DFT results

InAlSb2 (P-4m2), -2.25% biaxial strain in the (001) plane; GW (G0W0 from PBE); calculated min. direct gap 1.248 eV